Simulation summary

* Cr(CO)6(ads) on clean W(110), coverage 0.88 per nm², intact: vdW-DF2 (remark: at best metastable, as a reacted form is lower in r2SCAN+rVV10) shortest bond from adsorbate C to surface W 2.18 Å
* K2Cu5Te5 (Cmcm, #63), r2SCAN structure, axes a < b < c: r2SCAN + Boltzmann transport with a constant mean free path (remark: this method missed its lab check; without dispersion, so weakly bound layers or chains may lie too far apart; a component's sign depends on the scattering that is assumed; may not be converged; so anisotropic that a polycrystal's value can lie far from the mean; numerically unsure, as it hardly conducts in one direction) ordinary weak-field Hall coefficient at 295 K (negative if electron-like) (field along a) -503 ×10⁻¹⁰ m³/C, ordinary weak-field Hall coefficient at 295 K (negative if electron-like) (field along b) 23.9 ×10⁻¹⁰ m³/C, ordinary weak-field Hall coefficient at 295 K (negative if electron-like) (field along c) 0.701 ×10⁻¹⁰ m³/C, ordinary weak-field Hall coefficient at 295 K (negative if electron-like) (averaged over directions) -159 ×10⁻¹⁰ m³/C